First-principles data

Crystal & System & Theory & Remark & ΔE$_B$(O 1s, initial state) with respect to the pristine-film O average [eV] & ΔE$_B$(O 1s, initial state) with respect to the same site in the defect-free cell [eV] \\
\hline
amorphous InGaZnO$_4$ & O atom (bonded to 2 In and 2 Zn; 2.80 Å from the defect) at interstitial H (charge -1; as H on metal; nearest metals Zn at 1.6 Å, Zn at 1.8 Å, Ga at 2.6 Å, Zn at 2.7 Å and In at 3.2 Å) & r2SCAN & not checked against measurements; a learned potential made the glass; usually not the lowest form at this charge; without the cell's charged background, about 0.2 eV higher per unit of positive charge; with the core hole its sign may differ & -0.32 & 0.02 \\